DFT results

At the DFT (LDA) level, C (R-3m) (+0.5% uniaxial strain along [11-20]) shows a lowest zone-center optical phonon frequency (negative if imaginary) of 21.05 cm⁻¹.
According to PET-OMat-S (machine-learned potential), V2HfCN2 (I4/mmm) has a lowest zone-center optical phonon frequency (negative if imaginary) of 56.91 cm⁻¹.